Computed values

With HISS, we obtain for O vacancy in the vicinity of the a-Al<sub>2</sub>O<sub>3</sub>/a-HfO<sub>2</sub> interface (5.1 Å from interface 2 in a-Al<sub>2</sub>O<sub>3</sub>, coordinated by 3 Al) (remark: one site in one model; a metastable level in HSE06; not converged with the cell's size; the same calculation in HSE06 missed its lab check) a defect level (+1/0) above E<sub>V</sub> of a-HfO<sub>2</sub> of 4.03 eV.

Calculations on O interstitial near the amorphous HfO<sub>2</sub>/amorphous SiO<sub>2</sub> interface (1.8 Å into the amorphous HfO2 from interface 2, bonded to 4 Hf at charge +2, bonded to 2 Hf + 1 Si at charge -2) with HSE (remark: one site in one model; a metastable level; includes a wider rearrangement of the stack; the defect moves or rebonds away from this site; not converged with the cell's size; its depth differs with its charge; this method missed its lab check) yield a defect level (-1/-2) above E<sub>V</sub> of a-HfO<sub>2</sub> of 1.09 eV, a (-1/-2) charge transition level below the CBM of amorphous HfO<sub>2</sub> of 4.47 eV, a defect level (-1/-2) above E<sub>V</sub> of a-SiO<sub>2</sub> of 1.58 eV and a (-1/-2) charge transition level below the CBM of amorphous SiO<sub>2</sub> of 5.89 eV.